DFT results

Calculations on LaCF (No. 12) with r2SCAN+rVV10 yield a bulk modulus B$_{0}$ of 96 GPa.
With r²SCAN, we obtain for Sr$_{3}$Sc$_{4}$O$_{9}$ (No. 146) a bulk modulus B$_{0}$ of 133 GPa.
With r²SCAN, we obtain for BaSrAl$_{4}$O$_{8}$ (No. 4) a bulk modulus B$_{0}$ of 88 GPa.
Calculations on GeAs$_{2}$Te$_{4}$ (No. 166) with r2SCAN+rVV10 yield a bulk modulus B$_{0}$ of 37 GPa.
With r²SCAN, we obtain for gamma-Nb$_{4}$N$_{3}$ (No. 139) a bulk modulus B$_{0}$ of 301 GPa.
With r²SCAN, we obtain for BeGeP$_{2}$ (No. 122) a bulk modulus B$_{0}$ of 91 GPa.
With r²SCAN, we obtain for PdAu$_{3}$ (No. 139) a bulk modulus B$_{0}$ of 161 GPa.
With r2SCAN+U, we obtain for tetragonal ferrous chromite a bulk modulus B$_{0}$ of 193 GPa. As measured, FeCr2O4 (Fd-3m) has a bulk modulus of 203.7 GPa (298 K, adiabatic).
With r²SCAN, we obtain for Ce$_{2}$Ni$_{5}$Ga$_{5}$ (No. 47) a bulk modulus B$_{0}$ of 118 GPa.
With r2SCAN+rVV10, we obtain for Li$_{3}$TeSe$_{3}$Cl (No. 160) a bulk modulus B$_{0}$ of 23 GPa.
With r²SCAN, we obtain for ScV$_{2}$Ga$_{4}$ (No. 139) a bulk modulus B$_{0}$ of 110 GPa.
Calculations on Ni5O8 (R-3m) with r2SCAN+U yield a bulk modulus B$_{0}$ of 131 GPa.